{"formula": "amorphous In-Ga-Zn oxide (In:Ga:Zn = 2:3:1)", "case": "Ga atom (bonded to 4 O; 3.43 Å from the defect) at an O vacancy (charge 0; the missing O was bonded to 1 In, 2 Ga and 1 Zn; nearest metals In at 1.6 Å, Ga at 1.7 Å, Ga at 2.3 Å, Zn at 2.8 Å and Ga at 3.4 Å)", "xc": "DFT (r2SCAN)", "remark": "not checked against measurements; a learned potential made the glass; with the core hole its sign may differ", "initial-state Ga 1s core-level binding energy shift relative to the Ga average in the defect-free film [eV]": 0.12, "initial-state Ga 1s core-level binding energy shift relative to the same atom in the defect-free structure [eV]": -0.03}
{"formula": "CoSi2", "sg": "Fm-3m", "case": "(111) cleavage through a layer of interstitial O, fluorite-type structure, 2.05 O per nm² (1 per 4 primitive surface cells), charge-neutral cell, cleaved between atomic planes 1.53 Å apart, Si-terminated on both sides", "xc": "RPBE on rescaled r2SCAN geometries", "remark": "not checked against measurements", "change in rigid work of separation per O atom relative to the pure crystal [eV]": 0.05, "rigid-block cohesive strength estimated at the separation of maximum traction in r2SCAN [GPa]": 25.5, "estimated change in peak cohesive stress (σ_max − σ_max,pure)/σ_max,pure at the r2SCAN peak-traction opening [%]": 1.2}